We ran r2SCAN ΔSCF on Be on Si's site in 4H-SiC in P63mc (4H polytype, charge -2, on the Si site with 4 C at 1.89 to 1.90 Å, atom: Si with 4 C at 1.83 to 1.91 Å, 3.0 Å from the defect) (remark: such values missed their lab check; the frozen core may make Si's shifts 10 to 20% too large) and found that its Si 2p core-level shift relative to the same site in the perfect crystal is -0.97 eV, its Si 2p core-level binding energy shift relative to the average over Si sites in the perfect crystal is -0.95 eV, its initial-state Si 2p binding-energy shift with respect to the corresponding site in the pristine crystal is -0.97 eV and its screening contribution to the Si 2p binding-energy shift with respect to the corresponding site in the pristine crystal is 0.00 eV.

When a Si atom (bonded to 1 O at 1.63 Å, 1 S at 1.99 Å and 2 Ge at 2.45 to 2.46 Å; bonded to the added S; 0.1 Å into the Si0.75Ge0.25 from the Si0.75Ge0.25/SiO2 interface at the channel's lower face) at a Si dangling bond (backed by two Ge and one O) with added S (charge 0; spin moment 1 μB; 0.8 Å into the amorphous SiO2 from the Si0.75Ge0.25/SiO2 interface at the channel's lower face) in a stack of HfO2/SiO2 on Si0.75Ge0.25(001) pseudomorphically strained to Si is calculated with HSE06 ΔSCF (remark: atoms' shifts narrowly missed their lab check; one small model of the interface; the alloy is an ordered stand-in; the mean of any spin-split line; includes a move of the unpaired electrons, which photoemission may not show; the frozen core made Si's shifts 12% too large in test molecules), the Si 2p BE shift (reference: mean line position inside defect-free Si0.75Ge0.25) is 0.53 eV.